Simulation summary

- AlGaS3, neutral Ga on the Al site (Ga_{Al}) in a sheet, 20-atom cell: r²SCAN ionization potential 7.03 eV
- Fe13Ge3 in Pm-3m, cubic: LDA density of states within about 0.4 eV of the Fermi level 1.093 states/eV per atom, spin polarisation near the Fermi level 10.44 %, largest spin moment on one atom 2.351 μB
- Ba4La3YTe8 in R-3m, neutral La interstitial, 32-atom cell: PBEsol density of states within about 0.4 eV of the Fermi level 0.552 states/eV per atom
- Al9CuMo2 in P312, trigonal, neutral Al monovacancy (V_{Al}) (site 3 of 4), 36-atom cell: v2-sregTM density of states within about 0.4 eV of the Fermi level 0.517 states/eV per atom
- Pt2TaZr3Ge4 in Cm, monoclinic: SevenNet-0 (machine-learned potential) volume 18.1 Å³/atom
- Ni11CoFe2Mn2 in Pmmm, orthorhombic: PBEsol lattice constant a 3.491 Å, lattice constant b 6.983 Å, lattice constant c 7.032 Å
- Ti2ZnAl in P4/mmm: PBEsol bulk modulus 121 GPa
- NbRu2RhAl2 in P4mm: PBEsol (remark: without LO-TO splitting) highest zone-center phonon 375 cm-1
- InPd2Y2, (100) film, about 8 Å thick: r²SCAN calculated band gap 0.00 eV
- PtCuAl, (110) film, about 8 Å thick, with Co for the outermost Cu: r²SCAN magnetic moment 0.36 μB/atom
- Al3B2P3As2 in R3m, rhombohedral, neutral As on the Al site (As_{Al}) (next to 3 As and 1 P), 70-atom cell: r²SCAN mean outward shift of the defect site's first shell of neighbours 0.144 Å, largest shift of a host atom 0.424 Å
- InPdMg3 in C2/m, monoclinic, (110) facet, 8.3 Å film: r2SCAN+rVV10 work function 3.74 eV
- zinc metastannate in Pnc2, orthorhombic, (010) facet, 11.7 Å film: HSE06 electron affinity 4.31 eV
- GaSi3C3N in Pm, monoclinic: r2SCAN+SOC calculated widest gap near the Fermi level 3.028 eV, calculated gap between filled and empty levels 3.028 eV
- Co2NiAl3 in P4/mmm, (110) surface, 8.0 Å film: PBEsol density of states within about 0.2 eV of the Fermi level 0.643 states/eV per atom
- Al4Au3IrLa2 in P-4m2, tetragonal, neutral Ir on the Al site (Ir_{Al}) (site 1 of 3), 30-atom cell: TM density of states within about 0.4 eV of the Fermi level 0.645 states/eV per atom
- Zn7MgS5Se3 in Cm, monoclinic, substitutional Te on the S site (Te_{S}) (site 3 of 5), 1 in 10: r2SCAN-L (remark: doubtful: it includes the strain energy of another functional's geometry) substitution energy 1.08 eV
- KGaPo2 in I4/mcm, (101) surface, 8.2 Å film: HISS ionization potential 5.10 eV
- W2Ta2C3Si in C2/m, monoclinic, (010) facet, 6.1 Å film: TM work function 4.61 eV
- Sn3ZrS8 in P3m1, trigonal: rVV10 formation energy -0.80 eV/atom
- PdHfSi in P-62m, hexagonal: HISS calculated band gap 0.00 eV
- Al4CoIr5 in P4/mmm, tetragonal: r²SCAN magnetic moment 0.28 μB/atom
- IrV2WO8 in Imm2, orthorhombic: r²SCAN magnetic moment 0.25 μB/atom
- Ga2LaGe2 in P-3m1, trigonal, neutral Ga monovacancy (V_{Ga}), 30-atom cell, from the pure elements: PBEsol formation energy 0.93 eV